* orthorhombic magnesium zinc oxide MgZnO₂ (space group Pmc2₁, No. 26): r2SCAN pressure coefficient of the highest-frequency mode 5.0 cm-1/GPa, Gruneisen parameter of the highest phonon mode 1.21, smallest Gruneisen parameter of phonon modes at 50 cm-1 and above -1.1, bulk modulus (K) 136 GPa
* hexagonal Y₂In intermetallic (space group P6₃/mmc, No. 194): r2SCAN pressure coefficient of the highest-frequency mode 4.0 cm-1/GPa, Gruneisen parameter of the highest phonon mode 1.30, smallest Gruneisen parameter of phonon modes at 50 cm-1 and above 0.5, bulk modulus (K) 56 GPa
* YIr2Si2 (space group P4/nmm): r2SCAN pressure coefficient of the highest-frequency mode 4.3 cm-1/GPa, Gruneisen parameter of the highest phonon mode 1.82, smallest Gruneisen parameter of phonon modes at 50 cm-1 and above -0.5, bulk modulus (K) 194 GPa
* rhombohedral vanadium iron aluminum silicide VFe₄AlSi₂ (space group R-3m, No. 166): r2SCAN pressure coefficient of the highest-frequency mode 2.6 cm-1/GPa, Gruneisen parameter of the highest phonon mode 1.70, smallest Gruneisen parameter of phonon modes at 50 cm-1 and above 1.38, bulk modulus (K) 262 GPa
* BaCr2(P2O7)2 (space group P-1): r2SCAN+U pressure coefficient of the highest-frequency mode 2.4 cm-1/GPa, Gruneisen parameter of the highest phonon mode 0.12, smallest Gruneisen parameter of phonon modes at 50 cm-1 and above 0.12, bulk modulus (K) 60 GPa
* Ni2GeSi (space group Pmc21): r2SCAN pressure coefficient of the highest-frequency mode 3.5 cm-1/GPa, Gruneisen parameter of the highest phonon mode 1.48, smallest Gruneisen parameter of phonon modes at 50 cm-1 and above 0.96, bulk modulus (K) 163 GPa
* monoclinic silver cadmium gallium telluride AgCdGaTe₃ (space group Cm, No. 8): r2SCAN+rVV10 pressure coefficient of the highest-frequency mode 6.0 cm-1/GPa, Gruneisen parameter of the highest phonon mode 1.26, smallest Gruneisen parameter of phonon modes at 50 cm-1 and above -0.2, bulk modulus (K) 46 GPa
* monoclinic BaS₄SiSr (space group P2₁/m, No. 11): r2SCAN+rVV10 pressure coefficient of the highest-frequency mode 4.6 cm-1/GPa, Gruneisen parameter of the highest phonon mode 0.31, smallest Gruneisen parameter of phonon modes at 50 cm-1 and above -0.2, bulk modulus (K) 37 GPa